Formula; Functional; Remark; Si-I distance in the transition state (breaking bond) [Å]; Magnitude of the transition state's imaginary frequency (rigid slab) [cm-1]; Net Bader charge on the adsorbate in the transition state [e]; Zero-point correction to the forward barrier [eV]
the reaction SiI3CH3* → SiI2CH3* + I* on Si-terminated tetragonal MoSi2(112); rev-vdW-DF2; -; 2.83; 70; -0.35; -0.04
I loss from SiI3OC(CH3)(CHC(CH3)(O))* to form SiI2OC(CH3)(CHC(CH3)(O))* + I* on PtSi(011) (Si-terminated, axis convention b < a < c); rev-vdW-DF2; the barrier may be too low, as DFT didn't follow the whole path; 2.77; 39; -1.58; -0.03